DFT results

According to TASK, the oxygen-vacancy–fluorine complex near the interface of m-HfO₂(001) grown on a-SiO₂ (5.9 Å into the monoclinic HfO2 from interface 1) (remark: one site in one model; shallow levels aren't counted) has a stable charge with the Fermi level at the VBM of monoclinic HfO2 of 1 e and a stable charge with the Fermi level at the CBM of monoclinic HfO2 of -1 e.